Calculated properties

PBEsol on r2SCAN geometries gives the recoil ejection of HfCl from the surface of aminated monoclinic HfO2(001), with 3.8 bridging NH2 and 3.8 bridging OH per nm², then modified (NH2 replaced by Cl: 3.8 per nm²) (outward kick normal to the surface on all of HfCl including shared ligands, 5 Hf-O and 1 Cl-Hf bonds to the surface, Hf 2.26 Å below the highest atom, A = 1.06 nm², T = 0 K) (remark: not checked against measurements) an energy to remove a neutral HfCl fragment to infinity without any relaxation of 19.89 eV.